DFT results

According to PBE+D3(BJ), In₄Ga₄SSe₇ in P3m1 (pressurized to 8 GPa) has an atomic volume of 22.4 Å^3/atom.

According to DFT (r2SCAN), AuAgSn₃ in C2 (+1.5% uniaxial strain parallel to [100]) has an atomic volume of 23.9 Å^3/atom.

At the DFT-PBE level, CaZn₂N₂ in P3̄m1 shows an atomic volume of 12.6 Å^3/atom.

According to DFT-PBE, L21 ZrCu₂Al has an atomic volume of 15.3 Å^3/atom.